1. VMoNbS6, nanosheet: DFT-PBEsol mean density of states in a window of roughly ±0.4 eV centred on EF 0.441 states/eV per atom
2. HfTiS4 (P21/m, No. 11), neutral S self-interstitial (S_{i}), 36-site supercell, all Δμ = 0 relative to the elemental phases: optB88-vdW (remark: doubtful: it includes the strain energy of another functional's geometry) E_f 0.88 eV
3. YSc4Hf (Amm2): DFT-HSE06 mean density of states in a window of roughly ±0.4 eV centred on EF 1.145 states/eV per atom
4. ZnInGeN3 (P21), neutral Zn vacancy, 36-atom cell, from the pure elements: DFT-PBEsol E_f 5.02 eV
5. LaCoBC (P4/nmm), (001) surface, 7.7 Å film: HISS (remark: doubtful) WF 2.02 eV
6. In2Te (010) (Cmcm, No. 63), 6.5 Å slab: DFT-HSE06 mean density of states in a window of roughly ±0.2 eV centred on EF 0.294 states/eV per atom
7. In3SbTe2 (P-3m1), (10-10) surface, 14.9 Å film: DFT-HSE06 calculated electronic band gap 0.00 eV
8. Cd4Zn4S7Te (Pm, No. 6), neutral Zn monovacancy (V_{Zn}) (site 2 of 4), 32-site supercell, all Δμ = 0 relative to the elemental phases: PET-OMat-S (machine-learned potential) E_f 2.66 eV
9. NbNi4Al5 (P4/mmm, No. 123), neutral Nb monovacancy (V_{Nb}), supercell of 40 atoms: DFT-PBEsol mean density of states in a window of roughly ±0.4 eV centred on EF 0.434 states/eV per atom
10. BaMgS2 (Pmmn), (100) surface, 12.5 Å film: r2SCAN+D4+SOC valence band maximum below the vacuum level 4.96 eV
11. UReB4 (Cmmm, No. 65): TASK mean density of states in a window of roughly ±0.4 eV centred on EF 0.587 states/eV per atom
12. Cu2CdGeS3Te (Cm, No. 8), Pb on the Cu site (Pb_{Cu}), 1-in-8 replacement: r2SCAN+rVV10 calculated largest Eg near the Fermi energy 0.511 eV, calculated occupied-unoccupied gap 0.000 eV